[transition-state theory on ωB97M-V//r²SCAN+rVV10] amorphous Si3N4 with 4.3 NH2 and 4.3 NH per nm², reaction N-H* + Ti(NMe2)4 → N-Ti(NMe2)3* + HNMe2 (Ti(NMe2)4 = tetrakis(dimethylamido)titanium) at a full inhibitor layer of acetylacetone (enol) (bound by Hacac + NH2* → C5H7O2* + NH3; 3.4 per nm²), 1.16 nm² cell, gas at 10 Pa (remark: not checked against measurements; from a constrained structure, not a true saddle; its edge-sharing tetrahedra may be unusually reactive; one patch of a glass that a learned potential made; the slab has a lower form; with estimated vibrations): decadic logarithm of the rate coefficient in s⁻¹ for reaction out of the adsorbed state at 250 °C = -56.7
[transition-state theory on rev-vdW-DF2//r²SCAN+rVV10] OH-terminated a-MoO₃ (4.1 OH/nm²) as a model for molybdenum native oxide, reaction C3H9Si* + H2O → C3H10OSi + H* at a full inhibitor layer of (dimethylamino)trimethylsilane (bound by SiMe3(NMe2) + H* → SiC3H9* + C2H7N; 2.7 per nm²), at a gas pressure of 10 Pa, in a 1.46 nm² simulation cell (remark: r2SCAN+rVV10 missed its lab check on layers' densities and losses; an approximate top, which may be no true saddle; one patch of a glass that a learned potential made; with estimated vibrations): decadic logarithm of the rate coefficient in s⁻¹ for reaction out of the adsorbed state at 250 °C = 0.6
[transition-state theory on optB88-vdW//r²SCAN+rVV10] methylated amorphous SiO₂ with 2.8 Si-CH₃/nm² and 1.4 OH/nm² (model of SiOCH), reaction [C2H3O2]* + RuCp2 → C5H5* + [C2H3O2]Ru(C5H5) (RuCp2 = bis(cyclopentadienyl)ruthenium) at a full inhibitor layer of acetic acid (bound by AcOH + OH* → C2H3O2* + H2O; 0.7 per nm²), at a gas pressure of 10 Pa, in a 1.45 nm² simulation cell (remark: not checked against measurements; a higher saddle may lie on the way; from a constrained structure, not a true saddle; one patch of a glass that a learned potential made; the slab may have a lower form; with estimated vibrations): decadic logarithm of the rate coefficient in s⁻¹ for reaction out of the adsorbed state at 250 °C = -20.9
[transition-state theory on rev-vdW-DF2//r²SCAN+rVV10] Si(100)-(2×1), with one H on each dimer atom, reaction hexyne → C6H10* (in which the surface's Si-Si bond parts; hexyne = 3-hexyne), 1.18 nm² cell, gas at 10 Pa (remark: this method missed its lab check on sticking probabilities; with estimated vibrations): decadic logarithm of the rate coefficient in s⁻¹ for reaction out of the adsorbed state at 250 °C = -4.9
[transition-state theory on rev-vdW-DF2//r²SCAN+rVV10] bare TiN(100), reaction Si(nPr)(OMe)3 → C6H15O3Si* + H* (by C-H scission, with the H going to the surface's N; Si(nPr)(OMe)3 = trimethoxy(propyl)silane), 1.16 nm² cell, gas at 10 Pa (remark: this method missed its lab check on sticking probabilities; crowded by its periodic images; with estimated vibrations): decadic logarithm of the rate coefficient in s⁻¹ for reaction out of the adsorbed state at 250 °C = 0.7
[transition-state theory on HSE06-D3(BJ)//r²SCAN+rVV10] a-TiO₂ slab with 4.1 surface OH per nm², reaction O-[C3H9Si]* + MoO2Cl2 → O-MoOCl2(O[C3H9Si])* at a full inhibitor layer of (dimethylamino)trimethylsilane (bound by SiMe3(NMe2) + H* → SiC3H9* + C2H7N; 3.4 per nm²), less one molecule per cell,, at a gas pressure of 10 Pa, in a 1.46 nm² simulation cell (remark: not checked against measurements; one patch of a glass that a learned potential made; with estimated vibrations): decadic logarithm of the rate coefficient in s⁻¹ for reaction out of the adsorbed state at 400 °C = 0.3
[transition-state theory on rev-vdW-DF2//r²SCAN+rVV10] bare W(110), reaction Hf(OtBu)4 → Hf(OtBu)3* + OtBu* (Hf(OtBu)4 = tetrakis(tert-butoxo)hafnium), 1.48 nm² cell, gas at 10 Pa (remark: this method missed its lab check on sticking probabilities; crowded by its periodic images; with estimated vibrations): decadic logarithm of the rate coefficient in s⁻¹ for reaction out of the adsorbed state at 250 °C = 8.9
[transition-state theory on HSE06-D3(BJ)//r²SCAN+rVV10] a-Al₂O₃ slab with 7.2 surface OH per nm², reaction O-H* + MoO2Cl2 → O-MoO2Cl* + HCl at a full inhibitor layer of hexanethiol (bound by HexSH + OH* → C6H13S* + H2O; 4.5 per nm²), at a gas pressure of 10 Pa, in a 1.11 nm² simulation cell (remark: not checked against measurements; one patch of a glass that a learned potential made; the slab has a lower form; with estimated vibrations): decadic logarithm of the rate coefficient in s⁻¹ for reaction out of the adsorbed state at 400 °C = 0.5